Within r2SCAN with semicore states, an O atom (bonded to 1 In, 1 Ga and 1 Zn at 1.83 to 2.13 Å) in amorphous In-Ga-Zn oxide (In:Ga:Zn = 3:2:1) (defect-free, quenched sample 3) (remark: such values missed their lab check; a learned potential made the glass) is found to have a quadrupole coupling C_Q of ¹⁷O of 5.08 MHz.

An O atom (bonded to 2 In and 2 Zn at 2.00 to 2.23 Å) in amorphous indium-zinc oxide (1:1 In:Zn) (sample 6, generated by quenching, no defect introduced) was studied in LAK on r2SCAN geometries (remark: such values missed their lab check; a learned potential made the glass), where its quadrupole coupling C_Q of ¹⁷O equals -1.38 MHz.

An O atom (bonded to 2 In and 2 Ga; 3.18 Å from the defect) at an O vacancy (charge 0; the missing O was bonded to 2 In and 2 Ga; nearest metals In at 1.9 Å, Ga at 1.9 Å, Ga at 2.4 Å, In at 2.4 Å and In at 3.6 Å) in amorphous 2:3:1 indium-gallium-zinc oxide was studied in r²SCAN (remark: such values missed their lab check; a learned potential made the glass; the sign means little, as η is near 1), where its quadrupole coupling C_Q of ¹⁷O equals 2.57 MHz and its field-gradient asymmetry η equals 0.90.

An O atom (bonded to 1 In and 3 Zn; 3.92 Å from the defect) at interstitial H (charge -1; as a hydroxyl; nearest metals Zn at 2.5 Å, Zn at 2.7 Å, In at 2.8 Å, In at 2.8 Å and In at 2.9 Å) in amorphous indium-zinc oxide (5:1 In:Zn) was studied in LAK on r2SCAN geometries (remark: such values missed their lab check; a learned potential made the glass; it may ionize in a larger cell; metals trap two of the electrons, and in HSE06 such forms are almost never as stable as charge +1), where its quadrupole coupling C_Q of ¹⁷O equals 2.65 MHz.

An O atom (bonded to 2 In and 2 Zn at 1.95 to 2.25 Å) in amorphous 1:1:2 indium-gallium-zinc oxide (sample 8, generated by quenching, no defect introduced) was studied in LAK on r2SCAN geometries (remark: such values missed their lab check; a learned potential made the glass), where its quadrupole coupling C_Q of ¹⁷O equals 2.11 MHz.

Within LAK on r2SCAN geometries, an O atom (bonded to 4 Zn; 3.69 Å from the defect) at an O vacancy with one H 2.6 Å away (charge -1; as H on metal; the missing O was bonded to 1 Ga and 2 Zn; the metals nearest to the vacant site are Zn at 1.4 Å, Zn at 1.5 Å, Zn at 1.8 Å, Ga at 2.5 Å and Zn at 2.9 Å) in amorphous gallium-zinc oxide (1:5 Ga:Zn) (remark: such values missed their lab check; a learned potential made the glass; it may ionize in a larger cell; metals trap two of the electrons, and in HSE06 such forms are almost never as stable as charge +1) is found to have a quadrupole coupling C_Q of ¹⁷O of 2.14 MHz.

Within r²SCAN, an O atom (bonded to 3 In; 2.68 Å from the defect) at an O vacancy holding one H (charge -1; as H on metal; the missing O was bonded to 3 In; nearest metals In at 1.8 Å, In at 2.2 Å, In at 2.2 Å, In at 2.9 Å and In at 3.6 Å) in amorphous 10:1:1 indium-gallium-zinc oxide (remark: such values missed their lab check; a learned potential made the glass; it may ionize in a larger cell; metals trap two of the electrons, and in HSE06 such forms are almost never as stable as charge +1) is found to have a quadrupole coupling C_Q of ¹⁷O of -2.79 MHz and a field-gradient asymmetry η of 0.83.

Within HSE06 on r2SCAN geometries, an O atom (neighbours Zn at 1.98 Å (which has 4 O), Zn at 1.98 Å (4 O), Zn at 2.07 Å (4 O), In at 2.17 Å (5 O); 2.45 Å from the defect) at an O vacancy holding one H (charge +1; as H on metal; the missing O was bonded to 2 In and 2 Zn; nearest metals In at 1.8 Å, In at 2.1 Å, Zn at 2.4 Å, Zn at 2.7 Å and Zn at 2.9 Å) in amorphous 5:1:6 indium-gallium-zinc oxide (remark: such values missed their lab check; a learned potential made the glass; includes a lasting rearrangement of the glass) is found to have a quadrupole coupling C_Q of ¹⁷O of 2.55 MHz and a field-gradient asymmetry η of 0.50.

An O atom (bonded to 4 In at 2.10 to 2.19 Å) in amorphous indium-zinc oxide (2:1 In:Zn) (sample 7, generated by quenching, no defect introduced) was studied in LAK on r2SCAN geometries (remark: such values missed their lab check; a learned potential made the glass), where its quadrupole coupling C_Q of ¹⁷O equals 1.48 MHz.

Within LAK on r2SCAN geometries, an O atom (bonded to 4 In; 3.41 Å from the defect) at an O vacancy (charge 0; the missing O was bonded to 4 In; nearest metals In at 1.6 Å, In at 1.9 Å, In at 2.0 Å, In at 2.7 Å and In at 3.6 Å) in amorphous 4:1:1 indium-gallium-zinc oxide (remark: such values missed their lab check; a learned potential made the glass) is found to have a quadrupole coupling C_Q of ¹⁷O of 3.37 MHz.

Within HSE06 on r2SCAN geometries, an O atom (bonded to 3 Ga; 2.90 Å from the defect) at an O vacancy with one H 2.9 Å away (charge -1; as H on metal; the missing O was bonded to 3 Ga; the metals nearest to the vacant site are Ga at 1.3 Å, Ga at 1.6 Å, Ga at 2.6 Å, Ga at 3.5 Å and Ga at 3.5 Å) in Ga2O3 in the amorphous phase (remark: such values missed their lab check; a learned potential made the glass; metals trap two of the electrons) is found to have a quadrupole coupling C_Q of ¹⁷O of 5.37 MHz.

Within LAK on r2SCAN geometries, an O atom (bonded to 1 Ga and 2 Zn at 1.85 to 1.99 Å) in amorphous gallium-zinc oxide (2:1 Ga:Zn) (sample 8, generated by quenching, no defect introduced) (remark: such values missed their lab check; a learned potential made the glass) is found to have a quadrupole coupling C_Q of ¹⁷O of -3.12 MHz.